DFT results

Calculations on SnSi3 [P3m1] with SCAN yield a cell volume per atom of 23 Å3/atom.